We ran DFT (PBEsol) on a sheet of CrOBr and found that its average electron effective mass is 0.85 m_0.

We ran DFT (PBEsol) on Tl2SnSe3 in P-1 (on the lattice of K2SnSe3) and found that its average electron effective mass is 0.43 m_0.